{"compound": "4H-SiC", "system": "Zn(i) defect, 4H polytype, charge +2, no free-carrier scattering, 1e20 defects/cm³, averaged over directions", "method": "HSE06 (partly with r2SCAN force constants) + T-matrix and Boltzmann transport", "remark": "the same calculation in r2SCAN missed its lab check on dopants that give free carriers; the defect's scattering is probably a little low", "drop in κ_lat at room temperature [%]": 62, "increase in thermal resistivity at room temperature [m K/kW]": 3.4}